Computed values

[r²SCAN] Al3Ni2 (space group Immm), +2% biaxial strain in the (100) plane: density of states within about 0.2 eV of the Fermi level = 0.419 states/eV per atom, energy relative to the unstrained cell = 8.072 meV/atom, mean in-plane stress, positive in tension = 4.849 GPa
[vdW-DF3-opt1] CoPt₂Al₄ (space group R3̄m): density of states within about 0.2 eV of the Fermi level = 0.199 states/eV per atom
[MS2] IrAg₂CuAl₄ (space group P3m1): density of states within about 0.2 eV of the Fermi level = 0.232 states/eV per atom
[rVV10] germanium diselenide (space group P6₃mc) (remark: doubtful: it relaxed to a cell whose proportions differ from the given one's by over 8%): density of states within about 0.2 eV of the Fermi level = 0.353 states/eV per atom
[HSE] ZrGeSb (space group P4/nmm), +2% uniaxial strain along [001], other dimensions held: density of states within about 0.2 eV of the Fermi level = 0.290 states/eV per atom, energy relative to the unstrained cell = 5.475 meV/atom, uniaxial stress, positive in tension = 4.233 GPa
[rev-vdW-DF2] Zn₂AuCu (space group P4/mmm): density of states within about 0.2 eV of the Fermi level = 0.245 states/eV per atom, mean Fermi velocity = 12.23 10⁵ m/s
[BEEF-vdW] CuIn₂ (space group P4/mmm): density of states within about 0.2 eV of the Fermi level = 0.383 states/eV per atom, mean Fermi velocity = 11.15 10⁵ m/s
[r2SCAN+rVV10] Sn3CdO4 (space group Amm2): density of states within about 0.2 eV of the Fermi level = 0.033 states/eV per atom
[r²SCAN] scandium antimonide (space group P6₃/mmc): density of states within about 0.2 eV of the Fermi level = 0.091 states/eV per atom
[AM05] CaAg2As2 (space group P-3m1): density of states within about 0.2 eV of the Fermi level = 0.551 states/eV per atom
[HSE] TaW₃Mo₄ (space group Pmmm), on the lattice of TaNb3Mo4: density of states within about 0.2 eV of the Fermi level = 0.419 states/eV per atom
[GGA-PBEsol] rock-salt InP (space group Fm-3m), +0.5% biaxial strain in the (110) plane: density of states within about 0.2 eV of the Fermi level = 0.534 states/eV per atom, mean Fermi velocity = 7.450 10⁵ m/s, energy relative to the unstrained cell = 0.528 meV/atom, mean in-plane stress, positive in tension = 0.791 GPa
[GGA-PBEsol] Sc₄Co (space group I4/m), +1% biaxial strain in the (100) plane, other dimensions held: density of states within about 0.2 eV of the Fermi level = 1.220 states/eV per atom, energy relative to the unstrained cell = 1.958 meV/atom, mean in-plane stress, positive in tension = 1.538 GPa
[N12] Pd₂CuSn₄ (space group R3̄m), +1.6% biaxial strain in the (10-10) plane: density of states within about 0.2 eV of the Fermi level = 0.378 states/eV per atom, energy relative to the unstrained cell = 3.019 meV/atom, mean in-plane stress, positive in tension = 1.556 GPa
[GGA-PBEsol] Nb₂Fe (space group P3̄m1), on the lattice of Nb2Ru: density of states within about 0.2 eV of the Fermi level = 0.999 states/eV per atom, spin polarisation near the Fermi level = 23.32 %, largest spin moment on one atom = 1.135 μB
[rMS-RPBEl] BaPt2P4 (space group Immm): density of states within about 0.2 eV of the Fermi level = 0.208 states/eV per atom
[GGA-PBEsol] Ta₂WMo (space group P4/mmm): density of states within about 0.2 eV of the Fermi level = 0.673 states/eV per atom, mean Fermi velocity = 6.708 10⁵ m/s, shear modulus (Hill average) = 84.47 GPa, Young's modulus (Hill average) = 228.2 GPa, elastic constant C11 = 394.1 GPa, elastic constant C12 = 186.7 GPa
[r²SCAN] TaRu2Si (space group P4/mmm): density of states within about 0.2 eV of the Fermi level = 0.607 states/eV per atom, mean Fermi velocity = 4.772 10⁵ m/s
[BEEF-vdW] TaZnAl₂ (space group I4/mmm): density of states within about 0.2 eV of the Fermi level = 0.409 states/eV per atom, mean Fermi velocity = 4.758 10⁵ m/s, Drude plasma energy (mean over directions) = 4.074 eV, Drude plasma energy (in the basal plane) = 4.199 eV, Drude plasma energy (along c) = 3.810 eV, resistivity times mean free path, ρλ (mean over directions) = 15.40 10⁻¹⁶ Ω m²
[vdW-DF2] LaPt₃P (space group P4mm): density of states within about 0.2 eV of the Fermi level = 0.764 states/eV per atom
[SCAN] Cu3Au-type Au₃Li, on the lattice of Au3Cu: density of states within about 0.2 eV of the Fermi level = 0.299 states/eV per atom, mean Fermi velocity = 7.281 10⁵ m/s
[HSE] HfNb2N (space group P4/nmm): density of states within about 0.2 eV of the Fermi level = 0.586 states/eV per atom
[r²SCAN] ScNi₅ (space group F4̄3m), +1.6% biaxial strain in the (111) plane: density of states within about 0.2 eV of the Fermi level = 1.346 states/eV per atom, energy relative to the unstrained cell = 6.262 meV/atom, mean in-plane stress, positive in tension = 4.940 GPa
[WC] MnCoPtNi (space group Pmmm), +0.75% biaxial strain in the (001) plane: density of states within about 0.2 eV of the Fermi level = 1.242 states/eV per atom, mean Fermi velocity = 2.661 10⁵ m/s, spin polarisation near the Fermi level = -17.22 %, largest spin moment on one atom = 3.278 μB